First-principles data

* PdSeO4 in No. 15: PBE cell volume per atom 17.0 Å^3/atom
* MgLiBi in F-43m: PBEsol softest optical mode frequency at q = 0 (negative if unstable) 127.8 cm⁻¹